Compound & Space group & Case & Functional & Computed E$_{gap}$ [eV] \\
\hline
SnPt$_{2}$S$_{3}$Se$_{3}$ & No. 156 & -2.4% (0001) biaxial strain & r2SCAN+D3(BJ) & 0.8 \\